First-principles data

At the LDA (VWN) level, HfCoNiSi2 (I-4m2) shows an electronic density of states near the Fermi level (within about 0.2 eV) of 0.769 states/eV per atom, a spin polarization near EF of 0.18 % and a highest spin magnetic moment among all atomic sites of 0.207 μ_B.

According to PET-OMat-S (machine-learned potential), tetragonal NiCuGa₂ (No. 119) has a lowest zone-center optical phonon frequency (negative if imaginary) of 106.4 1/cm.

According to rMS-RPBEl, rhombohedral Pb₂STe (No. 166) has a calculated Eg of 0.69 eV.

At the PBEsol level, rhombohedral Ga₇P₂As₃Sb₂ (No. 160) shows a cell volume per atom of 23.5 Å3/atom.

At the PBEsol level, monoclinic CdInGaSe₂Te₂ (No. 5) (remark: without LO-TO splitting) shows an ω_max(Γ) of 235 1/cm.

According to r2SCAN, CdRhNiPb (F-43m) has a heat of formation of 0.07 eV per atom.

At the MACE-MPA-0 (machine-learned potential) level, BaPb2O3 (C2/c) shows a bulk modulus of 33 GPa.

At the PBEsol on HSE06 bands + SOC level, hexagonal NaBeSb (No. 194) shows an electron mobility averaged over all directions at 300 K of 68.02 cm² V⁻¹ s⁻¹, a μe in the basal plane at 300 K of 61.83 cm² V⁻¹ s⁻¹, an electron mobility along the c axis at 300 K of 80.39 cm² V⁻¹ s⁻¹, a hole mobility μh at 300 K (averaged over directions) of 152.6 cm² V⁻¹ s⁻¹, a basal-plane hole mobility at 300 K of 219.1 cm² V⁻¹ s⁻¹ and an out-of-plane (c-axis) hole mobility at 300 K of 19.52 cm² V⁻¹ s⁻¹.